DFT results

r²SCAN+rVV10 predicts that ThSc2Co (Pnma) has a mean atomic volume of 22.2 Å³ per atom. r²SCAN+rVV10 gives the (2-1-12) face of LaGeSbO6 (P312) a surface energy γ of 1.31 J/m2. G0W0 from r²SCAN gives ScGa3N4 (Cm) a theoretical QP gap at the G0W0 level of 3.55 eV. r²SCAN gives SiSeS (P21/c) an E_form of -0.64 eV/atom. HSE06 predicts that YbAgS2 (I41/amd) has a theoretical smallest valence-to-conduction band separation at the same k-point of 0.14 eV. an optimally tuned hybrid (PBE-based) predicts that KCu2NbS4 (Ama2) has a tuned short-range Hartree–Fock exchange fraction of 26.7 % and a Wannier spread Ω of the orbital used for tuning of 2.23 Å². r²SCAN+U predicts that the (010) face of CuCrTeO6 (Pc) has a surface energy γ of 0.80 J/m2. r²SCAN, from the Fermi surface gives Co2TiGe (Fm-3m) a mean free-carrier plasma frequency ωpl of 2.95 eV. r²SCAN gives Sc2ZrO5 (Cmc21) a mean atomic volume of 13.5 Å³ per atom. r²SCAN predicts that NiRu3 (Fm-3m) has a magnetization M of 0.70 μB/atom. QSGW with the vertex predicts that Ag2SnTe2Se (Cmc21) has a vertex-corrected QSGW band gap of 0.72 eV and an Eg^dir (QSGW + vertex) of 0.72 eV. the study of a defect (r²SCAN, against HSE06's band edges) predicts that silver-site cobalt in Ag2CdSiS4 (I-42m) has an E_form (mid-gap Fermi level, growth conditions favoring the defect) of 0.68 eV.